Simulation summary

HfNb2Mo3 (Cmmm)
functional: hybrid DFT (HSE06)
volume: 17.0 Å³ per atom

IrPb (Cmcm)
functional: rev-vdW-DF2
calculated band gap: 0.00 eV